Calculated properties

Formula; Space group; Case; measured; Method; Remark; Result
double perovskite Ca2AlTaO6; -; (010)-oriented surface, slab thickness = 8.1 Å; -; rev-vdW-DF2; -; computed energy gap 3.18 eV
Bi2 O4 Sr1; C2/m; Ga replacing Bi (site 2 of 2), site fraction 1/8; -; r2SCAN; -; "computed largest eigenvalue gap in the neighborhood of the Fermi level 3.171 eV; computed HOMO-LUMO energy gap ΔEHL 3.171 eV"
Si3 V5; P6_3/mcm; Ti replacing vanadium (15-fold site), site fraction 1/20; -; r2SCAN+rVV10; doubtful; density of electronic states g(E) within roughly 0.4 eV on either side of the Fermi level 0.695 states/eV per atom
Sr; Im-3m; (111) surface, 5.4 Å film; -; WC; -; density of electronic states g(E) within roughly 0.2 eV on either side of the Fermi level 0.664 states/eV per atom
Ge4Si5C3; P3m1; Bi substituting for Ge (site 1 of 4), 1 in 12; -; GFN1-xTB (tight binding); -; density of electronic states g(E) within roughly 0.4 eV on either side of the Fermi level 0.185 states/eV per atom
Mo1 Te2; P-6m2; nanosheet, 2 ML; -; r2SCAN+rVV10; -; cleavage energy 0.23 J m-2
Mo4SSe2Te5; P3m1; neutral Se vacancy (site 2 of 2), 36-atom cell, from the pure elements; -; LDA; doubtful: it includes the strain energy of another functional's geometry; formation enthalpy 3.65 eV
InAlP2; I-42d; (110) surface, 8.0 Å film; Al0.5In0.5P (alloy, F-43m): smallest direct gap = 2.61 eV (film, 6e+17 carriers per cm³, p-type cladding layer in laser structure, photoreflectance); N12; -; computed energy gap 1.56 eV
Co1 Fe1 Ga1 Si1; F-43m; neutral Ga on the Fe site, 32-atom host supercell; -; r2SCAN+rVV10; doubtful; "density of electronic states g(E) within roughly 0.4 eV on either side of the Fermi level 0.398 states/eV per atom; near-EF spin polarization 41.90 %; net spin magnetization integrated over the cell 5.466 μB; maximum atom-resolved spin moment 1.333 μB"
I5 K1 Rb4; I4/mmm; (110)-oriented surface, slab thickness = 14.5 Å; -; MACE-MPA-0 (machine-learned potential); -; E_surf 0.08 J m-2
willemite-type Zn2GeO4; -; -; -; r2SCAN+D3(BJ); -; effective mass of electrons 0.30 m₀
Ca1 La2 Pd1; Pnma; (001)-oriented surface, slab thickness = 9.6 Å; -; HSE06; doubtful: it includes the strain energy of another functional's geometry; E_surf 0.77 J m-2